Computed values

1. rhombohedral Bi2 C2 Hf1 Sc2 (space group R-3m, rhombohedral): r2SCAN+D4 density 8.54 g/cm³, energy above competing phases 72 meV/atom, states at Fermi level 0.22 per eV per atom